DFT results

monoclinic SnNa<sub>2</sub>GeF<sub>4</sub>Br<sub>2</sub> (#6) by HSE06 -> mean distance from Sn to its 4 nearest neighbours 2.340 Å, mean distance from Ge to its 4 nearest neighbours 2.260 Å